{"formula": "amorphous InGaZnO_x (In/Ga/Zn molar ratio 2/1/2)", "case": "O atom (bonded to 1 In, 1 Ga and 2 Zn; 2.85 Å from the defect) at an O vacancy holding one H (charge +1; as H on metal; the missing O was bonded to 2 In and 1 Ga; nearest metals In at 2.0 Å, Ga at 2.0 Å, In at 2.1 Å, Ga at 3.2 Å and Zn at 3.6 Å)", "xc": "HSE06 on r²SCAN geometries", "remark": "such values missed their lab check; a learned potential made the glass; includes a lasting rearrangement of the glass", "¹⁷O quadrupolar coupling constant C_Q [MHz]": 2.55}
{"formula": "Sn adatom on free-standing monolayer black phosphorus", "xc": "rev-vdW-DF2", "remark": "such values missed their lab check", "(+/0) level relative to the valence band maximum [eV]": 0.19, "donor ionization energy (+/0) [eV]": 0.60, "(+1/0) charge transition level relative to the vacuum level [eV]": -4.97}
{"formula": "amorphous SiO2 on amorphous InGaZnO4", "case": "Zn atom (bonded to 3 O at 1.86 to 2.25 Å, 1 Zn at 2.59 Å and 1 Ga at 2.79 Å; 1.7 Å from the defect's centre; 0.8 Å into the amorphous InGaZnO4 from the interface) at an O vacancy (charge 0; 2.2 Å into the amorphous InGaZnO4 from the interface) in a stack", "xc": "PBEsol ΔSCF on HSE06 geometries", "remark": "atoms' shifts narrowly missed their lab check; one small model of the interface", "E_B(Zn 2p, with defect) − E_B(Zn 2p, same atom without defect) [eV]": 0.35, "initial-state part of the defect-induced Zn 2p BE shift (same atom, with vs. without the defect) [eV]": 1.06, "Zn 2p ΔBE, final-state part (with defect minus without, same atom) [eV]": -0.71}
{"formula": "α-cristobalite SiO₂(101) surface with 4.9 single silanols/nm²", "case": "etch step (*O)2SiF2 + HCl(g) + NH3(g) → (*O)SiClF2 + *OH + NH3(g) (HCl breaking the Si-O back bond, with NH3 as the proton's relay; once the site has reacted with 1 HF), 1.63 nm² supercell", "xc": "HSE06-D3(BJ)//r²SCAN+rVV10 with a CCSD(T) cluster correction", "remark": "not checked against measurements", "ΣE(isolated products) − ΣE(isolated reactants) [eV]": 0.32, "energy of the adsorbed products relative to the separated reactants [eV]": -0.34}
{"formula": "NH3 adsorbed on Ru(0001) precovered with 13.8 O per nm²", "case": "1.02 nm² cell", "xc": "rev-vdW-DF2", "net Bader charge of the adsorbate [e]": 0.26, "adsorption-induced work function change [eV]": -1.07, "highest harmonic wavenumber of the adsorbate [cm⁻¹]": 3435}
{"formula": "SiC", "sg": "F-43m", "case": "Ni on Si's site at the C core of the Lomer edge dislocation, Burgers vector 1/2⟨110⟩, line along ⟨110⟩, glide plane (001), core structure: 5/7 ring, one defect per 12.3 Å of line", "xc": "HSE06 on r²SCAN geometries", "remark": "the same calculation in r2SCAN missed its lab check in Si; the crystal between the cell's cores is strongly sheared", "defect–dislocation interaction energy at defect charge q = -1, with attraction counted as positive [eV]": 1.10, "defect–dislocation interaction energy at defect charge q = +1, with attraction counted as positive [eV]": 1.74, "defect–dislocation interaction energy at defect charge q = 0, with attraction counted as positive [eV]": 1.18}
{"formula": "antiparallel-stacked SnS₂ bilayer (interlayer sliding, AbC AcB → AbC BaC)", "case": "stacking listed bottom to top, anions in uppercase", "xc": "rev-vdW-DF2", "remark": "not checked against measurements", "interlayer shear strength [MPa]": 395}
{"formula": "the reaction Ni(iPr-dad)2* → Ni(iPr-dad)* + iPr-dad* on Ni/Si-terminated NiSi(010) (axes b < a < c)", "case": "iPr-dad: 1,4-diisopropyl-1,4-diazabutadiene", "xc": "r²SCAN+rVV10//rev-vdW-DF2", "remark": "the same calculation in rev-vdW-DF2 missed its lab check; the surface itself rearranges; the barrier may be far too high, as the path may not begin at the reactant's lowest pose; the saddle is mainly another motion than the bond's breaking", "activation barrier relative to the adsorbed reactant [eV]": 0.71, "apparent activation energy relative to the gas-phase reactant [eV]": -3.19}